1. Zr6NiGa2 (space group P-62m): DFT-PBEsol density of states N(E) averaged over approximately E_F ± 0.4 eV 1.043 states/eV per atom
2. Hf2CS (space group R3m): DFT-HSE06 density of states N(E) averaged over approximately E_F ± 0.4 eV 0.118 states/eV per atom, polycrystalline shear modulus in the Voigt-Reuss-Hill approximation 138.2 GPa, polycrystalline Young's modulus (Hill) 332.4 GPa, C11 354.9 GPa, C12 85.01 GPa, C13 108.8 GPa
3. Rb₂AcLaS₄ (space group #10), point defect P_S (next to 2 Ac, 1 La and 3 Rb), substitution level 1/16: r²SCAN+D3(BJ) substitution energy E_sub 3.63 eV
4. ordered VZn₀.₅Hg₁.₅Ga (space group #69): DFT-r2SCAN average nearest-neighbor distance around Hg (CN = 12) 2.871 angstrom